DFT results

Task: estimate the r2SCAN+rVV10 result for the (103) surface of Bi2Au2Cs (P2_1/m, #11).
Answer: surface formation energy 0.45 J/m^2

Q: What does r²SCAN give for V2SrBa2O8 (R-3m, #166)?
A: The volume is 15.4 Å³ per atom.

Q: What does RPBE give for the (102) surface of CdRh2Ge (P4/mmm, #123)?
A: The adsorption energy of atomic hydrogen at the GGA-RPBE level is -0.383 eV.

Q: What does r2SCAN+rVV10 give for the (130) surface of Hf3ZnO (Cmcm)?
A: The surface formation energy is 1.99 J/m^2.

Q: What does r²SCAN give for Ti4BN2 (Cmcm)?
A: The formation energy per atom is -1.41 eV per atom.

Task: estimate the r2SCAN+U result for Sr16Mn7HfMo8O48 (P-1) (remark: the magnetic order is undecided).
Answer: maximum local magnetic moment 4.17 μ_B, saturation magnetisation μ_0M_s 0.03 T and energy by which FM order is favored over the best competing order -15 meV per magnetic atom

Q: What does r²SCAN give for the (0001) surface of ScHf (P-6m2)?
A: The surface formation energy is 1.62 J/m^2.

Task: estimate the r2SCAN+rVV10 result for SnCdAg2SeS3 (Pc, #7).
Answer: compression modulus 56 GPa